[HSE06] N₂ as a molecular interstitial in an amorphous Ga₂O₃ matrix, void-adjacent site where it sits as molecular N₂ in charge state 0, neither N bonded to a metal, EF at the CBM, relative to N₂ gas (remark: a learned potential made the glass; not checked against measurements; without dispersion; one site in one model): energy required to form the defect in charge state 0 = 0.81 eV
[r²SCAN+rVV10//rev-vdW-DF2] atomic H adsorbed on Ni/Si-terminated NiSi(111) precovered with 1.3 (Cp) per nm², 1.54 nm² cell (remark: the same calculation in rev-vdW-DF2 missed its lab check on clean surfaces): ΔE_form, H₂(g) reference = -0.75 eV
[rev-vdW-DF2] CH₃CHCH/Co(0001) (remark: this method missed its lab check): formation energy relative to CH₄(g) and H₂(g) = 2.21 eV
[r²SCAN+rVV10//rev-vdW-DF2] Ru(CO)₂* on mixed Ru/Si-terminated RuSi(110) (CsCl structure) (remark: the same calculation in rev-vdW-DF2 missed its lab check): formation energy relative to Ru(s), CH₄(g), H₂O(g) and H₂(g) = 3.47 eV
[rev-vdW-DF2] CHC on CH₃C-precovered Rh(111) (4.0 CH₃C/nm²), slab area 1.01 × 10⁻¹⁴ cm² per cell (remark: this method missed its lab check on clean surfaces): formation energy relative to CH₄(g) and H₂(g) = 2.61 eV, adsorption energy penalty vs. the clean surface (positive = weaker binding) = 0.17 eV
[r²SCAN+rVV10//rev-vdW-DF2] CHOH adsorbed on Si-terminated C54-TiSi2(111) (remark: the same calculation in rev-vdW-DF2 missed its lab check): E_f [CH₄(g)/H₂O(g)/H₂(g) reference] = 2.02 eV
[rev-vdW-DF2] AlH₃F/Ir(111) (remark: this method missed its lab check; a bond is so stretched that an adsorbate may be little more than its pieces): energy of formation from Al(s), HF(g) and H₂(g) = -5.02 eV
[DD-PBE0] H interstitial in amorphous In-Ga-O (In:Ga = 3:1), average over sites, Fermi energy at the conduction band bottom, with respect to ½H₂ (remark: a learned potential made the glass; not checked against measurements): energy required to form the defect in charge state +1 = -0.63 eV
[optB88-vdW//rev-vdW-DF2] CCC* on O-precovered Ru(101̄5), 14.8 O nm⁻², slab area 1.35 × 10⁻¹⁴ cm² per cell (remark: the same calculation in rev-vdW-DF2 missed its lab check on clean surfaces; the layer rearranges into a higher form than its reference, and a lower one may exist; the search may have missed a lower arrangement of the layer): formation energy relative to CH₄(g) and H₂(g) = 7.42 eV, adsorption energy penalty vs. the clean surface (positive = weaker binding) = 3.41 eV
[r²SCAN+rVV10//rev-vdW-DF2] MoNF₃ on Mo/N-terminated β-Mo₂N(001) (remark: the same calculation in rev-vdW-DF2 missed its lab check): formation energy relative to Mo(s), HF(g), NH₃(g) and H₂(g) = -4.72 eV
[DD-PBE0] O interstitial in amorphous Ga-Zn-O (Ga:Zn = 5:1), at a site where it rests at charge 0 as a peroxide ion, with O bonded to Ga at 1.84 Å, and O bonded to Ga at 1.87 Å, Ga at 1.93 Å, Fermi level at the conduction band minimum, against ½O2 (remark: a learned potential made the glass; not checked against measurements, and a related check on crystals missed; one site in one model): energy required to form the defect in charge state 0 = 1.35 eV, energy required to form the defect in charge state -2 = -3.06 eV
[r²SCAN] interstitial O₂ molecule in 3:1:2 amorphous In-Ga-Zn oxide (ratio In:Ga:Zn), at a site beside a void where it rests at charge 0 as a triplet O2 molecule, with O bonded to In at 2.64 Å, and O bonded to In at 2.53 Å, In at 2.59 Å, Fermi level at the conduction band minimum, against O2 gas (remark: a learned potential made the glass; not checked against measurements, and a related check on crystals missed; without dispersion; one site in one model): energy required to form the defect in charge state 0 = 1.48 eV, energy required to form the defect in charge state -1 = 0.77 eV, energy required to form the defect in charge state -2 = -0.15 eV